Formula, Space group, Case, Method, Result
WVS2Te2, -, "isolated sheet, biaxial in-plane strain ε = -1.5%", PET-OMat-S (machine-learned potential), "energy relative to the unstrained cell 6.091 meV/atom; mean in-plane stress, positive in tension -2.039 N/m"
InAlSb2, P3m1, -0.5% biaxial strain parallel to (0001), RPBE, "energy relative to the unstrained cell 0.509 meV/atom; mean in-plane stress, positive in tension -0.483 GPa"
thenardite (disodium sulfate), -, +1.5% biaxial strain parallel to (001), MACE-MPA-0+D3(BJ) (machine-learned potential), "energy relative to the unstrained cell 1.692 meV/atom; mean in-plane stress, positive in tension 1.355 GPa"
NbNO, I4_1md, +1.5% biaxial strain parallel to (001), DFT-PBEsol, "energy relative to the unstrained cell 6.149 meV/atom; mean in-plane stress, positive in tension 5.246 GPa"